First-principles data

1. cesium mercury scandium selenide (CsHgScSe3) in P2_1/m: HSEsol average volume per atom 30 A^3/atom
2. Ta-Fe-Ru-In compound TaFeRuIn in F-43m: r2SCAN meta-GGA average volume per atom 16 A^3/atom
3. Ta4Ir4Rb3CsO24 in P312: r2SCAN meta-GGA (remark: the magnetic order is undecided) max. atomic moment 1.13 Bohr magnetons, μ_0M_s 0.00 T
4. lanthanum molybdenum oxide (La6MoO12) in R-3: strained cells' levels (r2SCAN, without spin-orbit coupling) CBM deformation potential E_def 1.5 eV